Simulation summary

formula	symmetry	case	functional	remark	result
VWO4	#26	on the lattice of TiVO4	DFT-r2SCAN	-	net moment 0.34 μB per atom
ZrNbSe4	#10	+1.5% uniaxial strain along [001]	r²SCAN+rVV10	-	density of states within about 0.2 eV of the Fermi level 0.428 states/eV per atom; energy relative to the unstrained cell 1.875 meV/atom; uniaxial stress, positive in tension 1.751 GPa
Ti2SiSbTe2	#115	-	PET-OMat-S (machine-learned potential)	doubtful: it includes the strain energy of another functional's geometry	energy of formation -0.45 eV per atom
Y2LuScS6	C2/m	-	B3LYP	-	theoretical band gap 1.85 eV